Computed values

clean (10-10) surface of ruthenium, reaction HfCl4 → HfCl3* + Cl* at a full inhibitor layer of (dimethylamino)trimethylsilane (bound by SiMe3(NMe2) → SiC5H14N* + ½ H2; 2.2 per nm²), less one molecule per cell,, 0.92 nm² cell / r2SCAN+rVV10 (remark: r2SCAN+rVV10's magnetism here may be an artefact) / reacting Hf-Cl distance at the transition state 3.14 Å / reacting Hf-Ru distance at the transition state 2.73 Å / reacting Cl-Ru distance at the transition state 2.44 Å
bare Cu(100), reaction HfCl4 → HfCl3* + Cl* at a full inhibitor layer of butanethiol (bound by BuSH → C4H9S* + ½ H2; 5.9 per nm²), 1.01 nm² cell / r2SCAN+rVV10 (remark: an inhibitor lifts off the surface, over an unknown barrier; includes a rearrangement of the surface; the inhibitors move aside, over an unknown barrier) / reacting Hf-Cl distance at the transition state 3.16 Å / reacting Cl-Cu distance at the transition state 2.30 Å
clean (110) surface of tungsten, reaction HfCl4 → HfCl3* + Cl* at a full inhibitor layer of 1-octanethiol (bound by OctSH → C8H17S* + ½ H2; 6.1 per nm²), less one molecule per cell,, 1.48 nm² cell / r2SCAN+rVV10 (remark: the inhibitors move aside, over an unknown barrier) / reacting Hf-Cl distance at the transition state 3.45 Å / reacting Hf-W distance at the transition state 3.90 Å / reacting Cl-W distance at the transition state 2.39 Å